Computed values

formula; space group; system; method; remark; result
rhombohedral KNaLiAu3P2; R3m, No. 160; -; LDA; -; "energy at which optical absorption first reaches 10 per micrometre 0.896 eV; 589 nm refractive index 3.022; 193 nm refractive index 1.179; absorption index k at 193 nm 1.397"
Y4SeTe5; C2/m; -1.2% biaxial strain in the (010) plane; HSE; doubtful; calculated band gap E_g 0.26 eV
rhombohedral CaCu2Ga intermetallic; R-3m, No. 166; -; r²SCAN; -; calculated band gap E_g 0.00 eV
Ti2CrIr2CuGa2; P-4m2; +1.5% uniaxial strain along [100]; GGA-PBEsol; -; "lattice parameter c 5.968 Å; ρ 11.14 g/cm³; nearest-neighbor distance averaged over all atoms 2.588 Å; shortest Cu–neighbor distance in the first coordination shell 2.588 Å; maximum first-shell bond length around copper 2.635 Å; mean strain normal to the load axis -0.463 %"
K3TaSeTe3; R3m; -; GGA-PBEsol; -; mean atomic volume 36.0 Å³ per atom
Sc2S; P-3m1; -; r2SCAN+rVV10; -; "ρ 3.265 g/cm³; nearest-neighbor distance averaged over all atoms 2.721 Å; a 3.535 Å; lattice parameter c 17.20 Å; avg. NN distance at the S site (6 neighbors) 2.571 Å"
monoclinic mercury indium arsenide HgInAs; C2/m, No. 12; under uniaxial strain of -1.2% in the [001] direction; MACE-MPA-0 (machine-learned potential); doubtful; "E_strained − E_unstrained 0.275 meV per atom; stress along the uniaxial loading direction (positive for tension) -0.282 GPa"
hexagonal Pd3Cd intermetallic; P63/mmc, No. 194; -; HSE; -; electronic density of states near the Fermi level (within about 0.2 eV) 0.513 states/eV per atom